Relaxed structures from a DFT study of Cl on S's site next to interstitial H in MoS2 (P63/mmc); 2H polytype, at the measured lattice

They can include metastable forms, forms that only their symmetry keeps from distorting, and reference structures, such as a clean host or a free molecule. Many lattices were held, and may come from another functional. Learned potentials proposed many of the starting structures, and made any amorphous part.

A supercell with the defect (1 Cl, 1 H, 40 Mo and 79 S atoms, charge -1, net moment 1 μB), relaxed in r2SCAN:
121
Lattice="12.676 0 0 1.5845 -2.7444 -12.324 1.5845 13.7222 0" pbc="T T T"
S 3.181 -1.839 -10.855
S 6.367 -1.842 -10.832
S 9.517 -1.839 -10.809
S 12.678 -1.836 -10.819
S 4.764 0.928 -10.827
S 7.934 0.915 -10.806
S 11.094 0.915 -10.805
S 14.265 0.918 -10.817
S 3.172 3.662 -10.803
S 6.346 3.66 -10.801
S 9.514 3.656 -10.794
S 12.678 3.659 -10.797
S 4.759 6.393 -10.805
S 7.934 6.392 -10.801
S 11.097 6.395 -10.793
S 14.259 6.394 -10.799
S 3.164 9.13 -10.827
S 6.36 9.124 -10.829
S 9.522 9.134 -10.807
S 12.676 9.135 -10.803
Mo 1.602 -0.925 -9.281
Mo 4.774 -0.922 -9.304
Mo 7.934 -0.921 -9.261
Mo 11.099 -0.919 -9.261
Mo 3.176 1.825 -9.263
Mo 6.345 1.826 -9.257
Mo 12.682 1.824 -9.255
Mo 3.173 7.312 -9.257
Mo 6.346 7.309 -9.257
Mo 4.768 10.047 -9.301
Mo 7.933 10.055 -9.268
Mo 11.099 10.057 -9.251
Mo 14.267 10.057 -9.265
Mo 9.513 1.825 -9.246
Mo 4.758 4.569 -9.248
Mo 7.928 4.568 -9.243
Mo 11.097 4.568 -9.238
Mo 14.265 4.569 -9.244
Mo 9.513 7.312 -9.245
Mo 12.681 7.313 -9.242
S 4.803 11.865 -7.783
S 1.596 0.901 -7.719
S 4.757 0.894 -7.718
S 7.924 0.905 -7.701
S 11.102 0.905 -7.698
S 3.175 3.646 -7.696
S 6.339 3.649 -7.694
S 12.684 3.647 -7.69
S 9.511 3.651 -7.687
S 4.758 6.403 -7.7
S 7.924 6.401 -7.693
S 11.096 6.401 -7.687
S 14.271 6.402 -7.692
S 6.341 9.148 -7.72
S 9.509 9.149 -7.7
S 3.186 9.154 -7.718
S 12.688 9.15 -7.697
S 7.925 11.889 -7.722
S 11.101 11.891 -7.701
S 14.275 11.889 -7.722
Cl 1.954 -1.158 -5.295
S 4.786 -0.903 -4.639
S 7.911 -0.898 -4.613
S 11.077 -0.885 -4.573
S 3.063 1.803 -4.567
S 6.3 1.841 -4.627
S 9.479 1.841 -4.599
S 12.635 1.826 -4.574
S 1.55 4.573 -4.605
S 4.709 4.573 -4.626
S 7.891 4.584 -4.626
S 11.06 4.583 -4.614
S 3.135 7.329 -4.63
S 6.314 7.317 -4.631
S 9.484 7.333 -4.624
S 12.653 7.341 -4.618
S 4.759 10.015 -4.64
S 7.912 10.07 -4.629
S 11.08 10.085 -4.602
S 14.23 10.145 -4.569
H 0.72 -0.403 -3.796
Mo 4.734 11.895 -3.167
Mo 4.715 0.917 -3.082
Mo 7.88 0.935 -3.061
Mo 3.139 3.668 -3.05
Mo 6.3 3.673 -3.075
Mo 9.465 3.68 -3.061
Mo 1.556 6.417 -3.068
Mo 4.723 6.411 -3.078
Mo 7.894 6.414 -3.074
Mo 11.063 6.42 -3.069
Mo 6.325 9.147 -3.078
Mo 3.151 9.163 -3.083
Mo 9.484 9.16 -3.066
Mo 7.905 11.9 -3.072
Mo 11.03 0.95 -3.004
Mo 12.631 3.68 -3.045
Mo 12.655 9.158 -3.046
Mo 11.056 11.915 -3.042
Mo 1.472 0.977 -2.933
Mo 14.161 11.942 -2.942
S 4.733 10.102 -1.559
S 6.279 12.798 -1.557
S 6.287 1.842 -1.522
S 3.164 1.852 -1.475
S 9.433 1.868 -1.488
S 1.557 4.596 -1.507
S 4.728 4.593 -1.516
S 7.879 4.593 -1.518
S 11.046 4.605 -1.506
S 3.148 7.336 -1.526
S 6.307 7.326 -1.523
S 9.476 7.331 -1.519
S 12.649 7.322 -1.51
S 1.567 10.045 -1.477
S 7.896 10.072 -1.516
S 11.061 10.07 -1.503
S 3.169 12.801 -1.513
S 9.458 12.826 -1.505
S 12.592 1.897 -1.434
S 12.587 12.839 -1.438

A supercell with the defect (1 Cl, 1 H, 24 Mo and 47 S atoms, charge -1, net moment 1 μB), relaxed in r2SCAN:
73
Lattice="0 10.9777 0 9.507 -5.4889 0 -3.169 0 -12.324" pbc="T T T"
S 3.191 -1.854 -10.847
S 6.374 -1.852 -10.827
S -1.565 0.89 -10.819
S 1.603 0.893 -10.821
S 4.773 0.906 -10.825
S 0.019 3.637 -10.813
S 3.184 3.636 -10.812
S 6.357 3.637 -10.816
S -1.565 6.383 -10.813
S 1.591 6.373 -10.824
S 4.782 6.368 -10.827
S 0.016 9.124 -10.819
Mo 6.358 -3.683 -9.269
Mo 1.611 -0.943 -9.276
Mo 4.783 -0.938 -9.294
Mo 0.017 1.806 -9.266
Mo 3.185 1.807 -9.264
Mo 6.357 1.809 -9.261
Mo 4.773 4.547 -9.261
Mo -1.562 4.553 -9.26
Mo 1.601 4.55 -9.259
Mo 0.018 7.297 -9.263
Mo 3.193 7.286 -9.295
Mo -1.567 10.04 -9.264
S 3.225 -1.875 -7.772
S 6.354 -1.851 -7.717
S -1.567 0.893 -7.709
S 1.603 0.889 -7.72
S 4.77 0.882 -7.715
S 0.019 3.633 -7.703
S 3.187 3.634 -7.704
S 6.358 3.637 -7.703
S -1.565 6.383 -7.705
S 1.61 6.389 -7.713
S 4.77 6.383 -7.718
S 0.021 9.127 -7.718
Cl 1.963 -1.119 -5.297
S 6.316 -3.64 -4.598
S 4.781 -0.882 -4.631
S 7.901 -0.877 -4.604
S -0.045 1.839 -4.569
S 3.066 1.825 -4.562
S 6.305 1.868 -4.604
S 1.541 4.594 -4.599
S 4.711 4.585 -4.607
S 7.893 4.617 -4.57
S 3.159 7.285 -4.628
S -0.042 7.422 -4.564
H 0.705 -0.404 -3.796
Mo 3.138 -1.804 -3.163
Mo 6.309 -1.798 -3.057
Mo 4.712 0.937 -3.071
Mo 1.549 6.441 -3.068
Mo 4.718 6.425 -3.056
Mo 7.856 -4.531 -2.999
Mo 7.885 0.948 -3.042
Mo -0.049 3.695 -3.036
Mo 3.127 3.685 -3.04
Mo 6.286 3.694 -3.039
Mo 1.473 0.988 -2.935
Mo -0.117 9.216 -2.935
S 6.262 -3.608 -1.48
S 1.572 -0.904 -1.508
S 4.678 -0.901 -1.546
S 7.873 -0.875 -1.491
S 6.285 1.847 -1.504
S 3.153 1.865 -1.469
S 1.546 4.62 -1.501
S 4.7 4.607 -1.492
S -0.038 7.321 -1.469
S 3.125 7.387 -1.546
S -0.085 1.904 -1.433
S 7.816 4.617 -1.431

A supercell with the defect (1 Cl, 1 H, 24 Mo and 47 S atoms, charge -1, net moment 1 μB), relaxed in HSE06:
73
Lattice="0 10.9777 0 9.507 -5.4889 0 -3.169 0 -12.324" pbc="T T T"
S 3.197 -1.85 -10.834
S 6.38 -1.849 -10.817
S -1.557 0.893 -10.808
S 1.61 0.896 -10.808
S 4.78 0.909 -10.814
S 0.026 3.64 -10.803
S 3.191 3.639 -10.801
S 6.364 3.641 -10.805
S -1.558 6.387 -10.803
S 1.598 6.377 -10.813
S 4.789 6.373 -10.816
S 0.023 9.129 -10.807
Mo 6.365 -3.678 -9.275
Mo 1.618 -0.939 -9.279
Mo 4.79 -0.934 -9.299
Mo 0.024 1.81 -9.269
Mo 3.192 1.81 -9.269
Mo 6.364 1.813 -9.267
Mo -1.556 4.557 -9.266
Mo 1.608 4.554 -9.265
Mo 4.779 4.552 -9.267
Mo 0.025 7.301 -9.268
Mo 3.2 7.291 -9.299
Mo -1.56 10.045 -9.268
S 3.231 -1.87 -7.789
S 6.36 -1.847 -7.739
S -1.561 0.897 -7.73
S 1.61 0.892 -7.738
S 4.778 0.886 -7.737
S 0.026 3.638 -7.725
S 3.194 3.638 -7.727
S 6.364 3.64 -7.726
S -1.558 6.387 -7.727
S 1.618 6.392 -7.736
S 4.776 6.387 -7.74
S 0.029 9.131 -7.737
Cl 1.985 -1.139 -5.279
S 6.304 -3.641 -4.575
S 4.781 -0.885 -4.608
S 7.893 -0.88 -4.579
S 6.302 1.865 -4.581
S 1.535 4.587 -4.577
S 4.704 4.581 -4.581
S 3.155 7.275 -4.606
S -0.059 1.84 -4.547
S 3.063 1.825 -4.542
S 7.878 4.618 -4.548
S -0.051 7.417 -4.542
H 0.676 -0.398 -3.808
Mo 3.138 -1.813 -3.162
Mo 4.709 0.931 -3.067
Mo 1.545 6.436 -3.065
Mo 7.841 -4.531 -2.993
Mo 6.302 -1.802 -3.048
Mo 7.879 0.944 -3.035
Mo -0.055 3.693 -3.029
Mo 3.121 3.681 -3.032
Mo 6.277 3.689 -3.031
Mo 4.711 6.42 -3.047
Mo 1.466 0.986 -2.936
Mo -0.127 9.215 -2.934
S 4.67 -0.905 -1.558
S 3.118 7.384 -1.557
S 6.253 -3.611 -1.486
S 1.565 -0.907 -1.528
S 7.869 -0.879 -1.499
S 6.279 1.842 -1.514
S 3.148 1.858 -1.483
S 1.541 4.617 -1.511
S 4.694 4.601 -1.5
S -0.042 7.319 -1.482
S -0.096 1.9 -1.445
S 7.806 4.617 -1.442

A supercell with the defect (1 Cl, 1 H, 24 Mo and 47 S atoms, charge -1, net moment 1 μB), relaxed in PBEsol:
73
Lattice="0 10.9777 0 9.507 -5.4889 0 -3.169 0 -12.324" pbc="T T T"
S 3.193 -1.859 -10.854
S 6.377 -1.857 -10.838
S -1.561 0.884 -10.828
S 1.607 0.887 -10.83
S 4.776 0.9 -10.835
S 0.023 3.63 -10.824
S 3.188 3.63 -10.823
S 6.361 3.632 -10.826
S -1.561 6.377 -10.824
S 1.595 6.368 -10.834
S 4.785 6.363 -10.837
S 0.02 9.119 -10.827
Mo 6.361 -3.688 -9.282
Mo 1.614 -0.949 -9.286
Mo 4.785 -0.943 -9.306
Mo 0.021 1.799 -9.277
Mo 3.189 1.801 -9.276
Mo 6.36 1.803 -9.276
Mo -1.559 4.547 -9.274
Mo 1.604 4.545 -9.273
Mo 4.776 4.542 -9.275
Mo 0.022 7.291 -9.275
Mo 3.196 7.282 -9.306
Mo -1.563 10.034 -9.275
S 3.225 -1.879 -7.78
S 6.357 -1.856 -7.734
S -1.564 0.887 -7.725
S 1.608 0.882 -7.733
S 4.774 0.877 -7.731
S 0.023 3.628 -7.72
S 3.19 3.629 -7.721
S 6.361 3.63 -7.72
S -1.562 6.377 -7.722
S 1.615 6.382 -7.73
S 4.773 6.378 -7.734
S 0.027 9.121 -7.73
Cl 1.99 -1.129 -5.302
S 6.315 -3.636 -4.574
S 4.78 -0.874 -4.615
S 7.895 -0.87 -4.583
S 6.298 1.876 -4.584
S 1.534 4.599 -4.578
S 4.705 4.593 -4.586
S 7.886 4.625 -4.551
S 3.154 7.288 -4.611
S -0.052 1.846 -4.549
S 3.06 1.835 -4.547
S -0.05 7.427 -4.549
H 0.72 -0.409 -3.842
Mo 3.131 -1.795 -3.156
Mo 4.704 0.945 -3.056
Mo 1.54 6.449 -3.053
Mo 7.859 -4.528 -2.98
Mo 6.304 -1.792 -3.039
Mo 7.879 0.956 -3.027
Mo -0.053 3.701 -3.019
Mo 3.122 3.692 -3.023
Mo 6.281 3.7 -3.022
Mo 4.714 6.431 -3.039
Mo 1.47 0.991 -2.929
Mo -0.116 9.221 -2.931
S 6.26 -3.603 -1.467
S 1.571 -0.901 -1.507
S 4.668 -0.896 -1.536
S 7.868 -0.868 -1.477
S 3.145 1.869 -1.461
S 6.277 1.852 -1.491
S 1.54 4.628 -1.488
S 4.695 4.614 -1.477
S -0.043 7.332 -1.461
S 3.119 7.4 -1.537
S -0.083 1.908 -1.421
S 7.817 4.616 -1.42

A supercell with the defect (1 Cl, 1 H, 24 Mo and 47 S atoms, charge -1, net moment 1 μB), relaxed in RPBE:
73
Lattice="0 10.9777 0 9.507 -5.4889 0 -3.169 0 -12.324" pbc="T T T"
S 3.194 -1.857 -10.859
S 6.378 -1.855 -10.84
S -1.562 0.887 -10.831
S 1.606 0.89 -10.834
S 4.776 0.903 -10.838
S 0.022 3.634 -10.826
S 3.187 3.633 -10.824
S 6.359 3.633 -10.828
S -1.562 6.379 -10.826
S 1.594 6.369 -10.837
S 4.785 6.364 -10.839
S 0.018 9.12 -10.832
Mo 6.361 -3.686 -9.268
Mo 1.613 -0.947 -9.276
Mo 4.786 -0.941 -9.295
Mo 0.02 1.802 -9.266
Mo 3.189 1.803 -9.264
Mo 6.36 1.805 -9.261
Mo -1.559 4.549 -9.259
Mo 1.604 4.546 -9.258
Mo 4.776 4.544 -9.26
Mo 0.021 7.293 -9.263
Mo 3.195 7.282 -9.295
Mo -1.565 10.036 -9.264
S 3.228 -1.879 -7.76
S 6.356 -1.854 -7.703
S -1.564 0.889 -7.695
S 1.606 0.886 -7.708
S 4.773 0.879 -7.702
S 0.022 3.629 -7.689
S 3.19 3.63 -7.69
S 6.361 3.633 -7.689
S -1.562 6.38 -7.691
S 1.614 6.385 -7.701
S 4.772 6.38 -7.704
S 0.024 9.123 -7.706
Cl 1.965 -1.118 -5.315
S 6.316 -3.638 -4.608
S 4.776 -0.877 -4.642
S 7.896 -0.874 -4.616
S -0.045 1.842 -4.581
S 3.063 1.832 -4.576
S 6.299 1.872 -4.615
S 1.536 4.598 -4.611
S 4.707 4.591 -4.619
S 7.892 4.619 -4.583
S 3.153 7.289 -4.638
S -0.047 7.423 -4.578
H 0.712 -0.406 -3.826
Mo 3.127 -1.795 -3.161
Mo 6.305 -1.795 -3.055
Mo 4.705 0.943 -3.068
Mo 1.542 6.446 -3.066
Mo 4.715 6.43 -3.055
Mo 7.861 -4.531 -2.997
Mo 7.88 0.952 -3.042
Mo -0.052 3.698 -3.035
Mo 3.124 3.69 -3.039
Mo 6.283 3.698 -3.038
Mo 1.475 0.989 -2.938
Mo -0.114 9.216 -2.938
S 6.262 -3.606 -1.468
S 1.568 -0.901 -1.493
S 4.672 -0.897 -1.532
S 7.869 -0.872 -1.477
S 3.148 1.87 -1.456
S 6.281 1.851 -1.49
S 1.542 4.624 -1.487
S 4.697 4.612 -1.478
S -0.043 7.325 -1.456
S 3.121 7.394 -1.532
S -0.083 1.906 -1.419
S 7.817 4.615 -1.418
